Computed values

crystal, symmetry, system, theory, result
hafnium silicate, No. 65, -, AM05, hole eff. mass (directional harmonic avg.) 1.673 m₀
AuCuPd, P2/c, 2 + 2 superlattice, PBEsol, mean Pd–neighbor distance (12 nearest neighbors) 2.740 Å; mean Cu–neighbor distance (12 nearest neighbors) 2.712 Å